{"formula": "rhodium bismuth antimonide Rh2BiSb", "sg": "P-6m2, hexagonal", "xc": "r2SCAN+rVV10", "calculated density [g/cm³]": 11.23, "energy above the convex hull of competing phases [meV/atom]": 21, "cohesive energy per atom [eV atom⁻¹]": 4.60, "DOS(E_F) [per eV per atom]": 0.50}